Computed values

1. monoclinic Fe2GeI8 (No. 12): r²SCAN+U+rVV10 Fe spin moment magnitude (with SOC) 3.77 Bohr magnetons
2. cubic lithium tetrafluoroantimonate(III) (LiSbF4) (No. 198): DFT-r2SCAN mean atoms-in-molecules (AIM) charge on Li 0.91 e, mean atoms-in-molecules (AIM) charge on Sb 2.25 e, mean atoms-in-molecules (AIM) charge on F -0.79 e